Calculated properties

compound & space group & case & theory & remark & result \\
\hline
GaN(10-10), with one F on each top Ga and one H on each top N & - & etch step *NH + HCl(g) → Cl (on 1 Ga) + *NH-H (HCl splitting its H-Cl bond), 0.99 nm² cell & r²SCAN+rVV10 & not checked against measurements & adsorption energy before reaction (negative if bound) -0.50 eV; reaction energy (from the separated reactants to the product) 0.87 eV \\
L10 PtZn & - & - & HSE06 & not checked against measurements & ballistic conductance per area (across the (001) plane) 0.862 ×10¹⁵ S/m²; ballistic conductance per area (across the (100) plane) 0.644 ×10¹⁵ S/m²; ballistic conductance per area (across the (110) plane) 0.586 ×10¹⁵ S/m²; ballistic conductance per area (across the (101) plane) 0.712 ×10¹⁵ S/m²; ballistic conductance per area (across the (111) plane) 0.665 ×10¹⁵ S/m²; ballistic conductance per area (mean over all planes) 0.693 ×10¹⁵ S/m² \\
bare Pt(111) & - & reaction [C6H6N]H* + Hf(NMe2)4 → [C6H6N]Hf(NMe2)3* + HNMe2 (Hf(NMe2)4 = tetrakis(dimethylamido)hafnium) at a full inhibitor layer of aniline (bound by aniline → aniline*; 1.8 per nm²), 1.67 nm² cell & r²SCAN+rVV10 & not checked against measurements & transition-state energy (relative to the separated reactants) -0.57 eV; activation barrier (from the adsorbed state) 0.69 eV; reaction energy (from the separated reactants to the adsorbed products) -1.57 eV; reaction energy (from the separated reactants to the separated products) -0.52 eV \\
gas-phase reaction HfCl3(acac) → HfCl3 + acac & - & acac: acetylacetonato & r²SCAN-D4//PBE0-D3(BJ) & not checked against measurements & bond dissociation enthalpy at 298 K 522.0 kJ/mol \\
Ru (0001), bare & - & tricarbonyl(trimethylenemethane)ruthenium adsorbed on a full inhibitor layer of butanethiol (bound by BuSH → C4H9S* + ½ H2; 5.7 per nm²), 1.57 nm² slab cell, gas phase at 10 Pa & transition-state theory on rev-vdW-DF2//r²SCAN+rVV10 & not checked against measurements; with estimated vibrations & log10 of the equilibrium fractional coverage by the intact molecule, ignoring reactions (250 °C) -11.5 \\
surface step cyclo[CH2CH2CH2CH2CH2CH2]* → cyclo[CH2CH2CH2CH2CH2CH]* + H* on the Si-terminated C54-TiSi2(111) surface & - & - & harmonic transition-state theory on RPBE//rev-vdW-DF2 & the reactant is unbound in this method, so this means little & log10 of the forward rate constant in s⁻¹ (200 °C) -4.9; log10 of the forward rate constant in s⁻¹ (300 °C) -2.0; log10 of the forward rate constant in s⁻¹ (400 °C) 0.1 \\
β-Ga2O3 & C2/m & Al on Ga's site, in its lowest form at each charge & DD-r²SCAN & not checked against measurements & lowest principal value of the elastic dipole (positive if it expands the crystal) (charge 0) -4.6 eV; middle principal value of the elastic dipole (positive if it expands the crystal) (charge 0) -4.0 eV; highest principal value of the elastic dipole (positive if it expands the crystal) (charge 0) -3.4 eV \\
amorphous InGaZnO4 of low density (5.24 g/cm³) & - & Ga atom (bonded to 4 O; 3.15 Å from the defect) at an O vacancy (charge +2; the missing O was bonded to 1 In and 2 Zn; nearest metals Zn at 2.2 Å, In at 2.4 Å, Zn at 3.0 Å, Ga at 3.1 Å and Ga at 3.2 Å) & HSE06 on r²SCAN geometries & such values missed their lab check; a learned potential made the glass & quadrupole coupling C_Q of ⁷¹Ga -18.5 MHz \\
H-terminated Si(001)-(2×1) except at the reaction site & - & reaction Ge2H6(g) → Ge2H5* + H* (dissociative adsorption) at the two atoms of one dimer (bare Si and bare Si), surface cell area 2.36 nm² & RPBE//r²SCAN+rVV10 & r2SCAN+rVV10 missed its lab check on barriers & activation barrier (from the adsorbed state) 0.22 eV; transition-state energy (relative to the separated reactants) 0.32 eV; reverse barrier 2.12 eV; overall barrier (largest rise from any state to a later one) 0.32 eV \\
hydroxylated m-ZrO2(-111) surface (4.5 bridging OH/nm²) & - & MoO2Cl2 adsorbed on a full inhibitor layer of butylphosphonic acid (bound by BuPO3H2 + OH* → PC4H10O3* + H2O; 4.5 per nm²), less one molecule per cell,, 1.33 nm² surface unit cell & r²SCAN+rVV10 & not checked against measurements; includes a rearrangement of the surface; the reference layer relaxed to a lower form & molecular adsorption energy (negative if bound) -1.02 eV \\
amorphous In-Ga-Zn oxide (In:Ga:Zn = 2:1:1) & - & O atom (bonded to 1 In, 1 Ga and 2 Zn; 2.62 Å from the defect) at an O vacancy (charge +2; the missing O was bonded to 2 In and 2 Ga; nearest metals In at 2.2 Å, In at 2.5 Å, Ga at 2.5 Å, Ga at 2.6 Å and In at 3.0 Å) & LAK on r²SCAN geometries & such values missed their lab check; a learned potential made the glass; includes a lasting rearrangement of the glass & quadrupole coupling C_Q of ¹⁷O -3.02 MHz \\
amorphous SiO2 with 4.1 OH per nm² & - & band of the symmetric C-H stretch of CH3 bonded to C (one mode per cell) at the reacting site after the step O-H* + Si(nPr)(OMe)3 → O-Si(nPr)(OMe)2* + MeOH, 1.5 nm² cell & r²SCAN+rVV10 & not checked against measurements; one small patch, and a learned potential made the glass; the product may have lower forms & infrared intensity (per cell, field normal to the surface) 20 km/mol \\
Mo (110), bare & - & reaction [C5H7O2]* + MoO2Br2 → Br* + [C5H7O2]MoO2Br* at a full inhibitor layer of acetylacetone (enol) (bound by Hacac → C5H7O2* + ½ H2; 3.3 per nm²), 1.54 nm² surface unit cell & optB88-vdW//r²SCAN+rVV10 & not checked against measurements & reaction energy (from the separated reactants to the adsorbed products) -0.34 eV \\
Al$_3$Sc(111)/SiO$_2$(0001) coincidence interface (α-quartz, O-terminated), Cl on Al site & - & 1 solute per 0.87 nm², 3:4 surface unit cell match, twist angle 30°, SiO$_2$ strain 1.7% and 1.7% & PBEsol & the same calculation in r2SCAN missed its lab check; an idealized interface, with no sites tried inside the SiO2; the partner has distorted; a lower structure may exist; a lower, rearranged form isn't counted; the conductor would break within itself first; the fracture surfaces are metastable; the bare oxygen-rich face may have a lower form & Rice-Wang change in the work of separation per solute atom (negative if embrittling) (solute on the Al3Sc fracture surface) -0.25 eV \\
Ir(acac)(CO)2/O2/H2 thermal ALD process for Ir on Ir(111) & - & doses: 10 Pa for 2 s then 100 Pa for 10 s then 100 Pa for 10 s, with 5 s purges, acac: acetylacetonate & a mean-field microkinetic model on optB88-vdW//rev-vdW-DF2 (worse than guessing on published processes) & this model missed its lab check; the model has no sink for the precursor's carbon, so any that stays limits growth; no sign that the precursor is stable; near this end, the outcome rests on a by-product's vapour pressure, which is very unsure & highest temperature of the ALD window (scanned from 50 to 400 °C) 325 °C \\
non-crystalline In–Ga–Zn oxide with [In]:[Ga]:[Zn] = 5:1:3 & - & O atom (bonded to 2 Ga and 1 Zn; 2.53 Å from the defect) at interstitial H (charge -1; as a hydroxyl; nearest metals Ga at 2.4 Å, Ga at 2.5 Å, In at 2.6 Å, Zn at 3.0 Å and In at 3.1 Å) & LAK on r²SCAN geometries & such values missed their lab check; a learned potential made the glass; it may ionize in a larger cell; metals trap two of the electrons, and in HSE06 such forms are almost never as stable as charge +1; includes a lasting rearrangement of the glass & quadrupole coupling C_Q of ¹⁷O 3.73 MHz \\